First-principles data

Ba₂In₃Bi₄ [Cmce] by r2SCAN+rVV10 => magnetic moment per atom 0.0 μ_B/atom
Ca₂PrSi₄ [Immm] by DFT (r2SCAN) => cell volume per atom 22 A^3/atom
CaHgSn [P6₃mc] by time-dependent r2SCAN => position of the main maximum of −Im(1/ε) in TD-DFT 12.9 eV
Bi₃InTa₄O₁₆ [P2] by DFT (r2SCAN) => E_f -2.4 eV per atom
HfMoN₂(011) slab [Pnma] by DFT (r2SCAN) => surface energy per unit area 2.2 J m⁻²
TeSO₄ [Cc] by r2SCAN+rVV10 => cell volume per atom 14 A^3/atom
FeRh₃ [P6₃/mmc] by DFT (r2SCAN) => cell volume per atom 13 A^3/atom
Zr₅Al₃N [P6₃/mcm], wavelength: 920, thickness: 10 by DFT (r2SCAN) => colour coordinate b* 3, chroma C* 3, solar absorptance α_s (flat surface) 44 %, daylight transmittance at a film thickness of 10 nm 26 %, hyperbolic bandwidth 0.00 eV, difference in %R between polarizations (λ = 920 nm) 1 points
ordered Ga₀.₇₅Al₀.₂₅N [Pm] by hybrid DFT (HSE06) => calculated bandgap 3.8 eV; vs experiment: Ga0.75Al0.25N (alloy, amorphous): optical gap = 4.1 eV (film, from transmission cutoff near 300 nm, UV-visible transmission)
MnCo₂Al₄(100) slab [P4/mmm] by DFT (r2SCAN) => surface energy per unit area 1.9 J m⁻²
SnVO4 [Cmmm] by HSE06, on the structure from r2SCAN+U => ε_∞ 5.30
Ti₂NbPd [Fm-3m] by r2SCAN, from the Fermi surface => mean plasma energy ħω_p 4.41 eV